Calculated properties

| crystal | space group | system | method | remark | result |
|---|---|---|---|---|---|
| monoclinic CaNa2I4 | C2/m, No. 12 | - | HSEsol | doubtful | electron effective mass 0.28 m_e |
| orthorhombic Sn3SiO | Cmcm, No. 63 | - | DFT (r2SCAN) | - | density of states within about 0.2 eV of the Fermi level 0.327 states/eV per atom |
| monoclinic TiPtTe4 | P2/m, No. 10 | at 1.5 GPa | rev-vdW-DF2 | - | calculated band gap 0.0 eV |
| C6H2Br2N2O | P212121 | at 2 GPa | HSE06+D3(BJ) | - | electron effective mass 3.00 m_e |